Simulation summary

* undercoordinated Si atom with one dangling bond and one bond each to Ge, O and Si in the vicinity of the interface of SiO<sub>2</sub> with strained Si<sub>0.5</sub>Ge<sub>0.5</sub>(001) lattice-matched to Si, 0.7 Å into the Si0.5Ge0.5 from interface 2, total charge 0, reaction: Si-H + H2O → Si-OH + H2: r2SCAN+rVV10 (remark: one path at one site in one model; an end point may not be fully relaxed; not checked against measurements) forward reaction barrier 1.50 eV, reverse barrier 1.43 eV, reaction energy (negative = exothermic) 0.07 eV
* the aqueous conversion of [Zr(C2O4)(OH)(H2O)4]⁺ (pentagonal bipyramidal, singlet, ligand bound by 2 carboxyl O) to [Zr(C2O4)(OH)(H2O)5]⁺ (dodecahedral, singlet, ligand bound by 2 carboxyl O), balanced by liquid water; ligand, in any protonation state: oxalate: LC-ωPBE-D3(BJ)/SMD//B3LYP-D4 with no outer waters (remark: not checked against measurements) ΔG° at 25 °C 20.9 kJ mol⁻¹